Computed values

Mg3HgS4 in P-43m was studied in PET-MAD-S 1.6 (machine-learned potential), where its bulk modulus equals 57 GPa. ZrTa₂Rh₉ in P3̄m1 was studied in HSE06, where its bulk modulus equals 276 GPa. YHfB4 in Immm was studied in PBEsol, where its bulk modulus equals 215 GPa. Within MACE-MPA-0 (machine-learned potential), Nb₃V₃C₅N in P4/mmm is found to have a bulk modulus of 287 GPa. Within SevenNet-l3i5 (machine-learned potential), LaPtBi₂ in P4/nmm is found to have a bulk modulus of 58 GPa. Within vdW-DF2, CsSrCO₃F in P6̄m2 is found to have a bulk modulus of 45 GPa. Cu₂Ga₂S₅ in P3̄m1 was studied in rVV10, where its bulk modulus equals 49 GPa. Within HSE06, ZrZn₇ in Fm3̄m is found to have a bulk modulus of 77 GPa. Within PBEsol, SrCaAgP in F4̄3m is found to have a bulk modulus of 48 GPa. Within PET-OMat-S+D3(BJ) (machine-learned potential), Sc₂O₂BrI in P4mm is found to have a bulk modulus of 52 GPa. Within HSEsol, TaIr₇ in Fm3̄m is found to have a bulk modulus of 398 GPa. ZrV₂N₃ in R32 was studied in MACE-MPA-0 (machine-learned potential), where its bulk modulus equals 233 GPa.